We ran r²SCAN+rVV10 with HSE06 band edges on a Br(S) center in LaSbS2Br2 [P21/c] (on the 4e position, fractional coordinates 0.16, 0.07, 0.81) and found that its (+1/0) defect level above the top of the valence band is 2.05 eV and its (+1/0) defect level below the bottom of the conduction band is 0.94 eV.
When the (100) surface of InTeCl [P21/c] (ending in TeCl over In) is calculated with r²SCAN+rVV10, the outward displacement of the outermost Te atoms relative to the slab centre is -0.07 Å and the outward displacement of the outermost Cl atoms relative to the slab centre is 0.03 Å.
We ran r2SCAN meta-GGA on the (101) facet of Zn2InGa2 [I4/mmm] (a half-occupied layer of In termination above Ga) and found that its outward displacement of the outermost In atoms relative to the slab centre is -0.25 Å.
When the Li(Mg)-Va(Mg) associate in MgO [Fm-3m] is calculated with HSE06 hybrid DFT (remark: the host may rearrange around Li_Mg–v_Mg(+1)), the pairing energy (Fermi level at the valence band maximum, positive means attraction) is 1.10 eV.
We ran r²SCAN+rVV10 with HSE06 band edges on a Ni(Sn) center in Cu2MgSnTe4 [I-42m] and found that its (0/−1) defect level above the top of the valence band is 0.35 eV and its (0/−1) defect level below the bottom of the conduction band is 0.58 eV.
When the (010) facet of MgNb2S4 [Pnnm] (a half-occupied layer of Mg termination above 2 S) is calculated with r2SCAN meta-GGA, the mean in-plane tensile surface stress is 0.0 N/m.
We ran r2SCAN meta-GGA on the (11-1) facet of SrLa3Cr4O12 [Cm] (1.5 O (out of 2 O) termination above 2 Cr, 2 O and La2O4 and, on the other side, 0.5 O (out of 2 O) termination above SrLa) and found that its γ_avg is 1.75 J/m² and its isotropic part of the mean tensile surface stress is -1.0 N/m.
We ran r2SCAN meta-GGA on the (100) facet of Mg3W2Al18 [Fd-3m] (Mg (out of MgAl4) termination above 4 Al) and found that its work function φ is 4.2 eV.
When As on Ga's site in CuAu-ordered GaAlAs2 [P-4m2] is calculated with HSE06 hybrid DFT, the zero-phonon line for hole capture in charge state 0 is 0.92 eV, the Franck–Condon shift for hole capture at charge 0 is 0.15 eV, the mean phonon energy of the q → q + 1 hole-capture transition with q = 0 is 30 meV, the lower-bound Huang-Rhys factor for capture of a hole by the defect with charge 0 is 4.9, the classical hole capture barrier (q = 0) is 1.03 eV and the vertical emission energy for radiative hole capture by the 0 state is 0.78 eV.
We ran HSE06 hybrid DFT on the (100) surface of Ba3TiO5 [I4/mcm] (ending in Ba over 2 O, from the bulk band edges) and found that its valence band maximum below the vacuum level is 2.6 eV.
We ran r²SCAN+rVV10 on a neutral Va(Sn) center in Na8SnSb4 [Fd-3m] (tin chemical potential at its upper limit) (remark: ends as Sb on Sn's site beside a vacancy of Sb) and found that its E_f (unrelaxed) is 3.06 eV.
When Se vacancy in Cu2Al2Te3Se [C2] (in the growth that favours it most) is calculated with r²SCAN+rVV10 with HSE06 band edges, the formation energy with the Fermi level at midgap is 2.38 eV.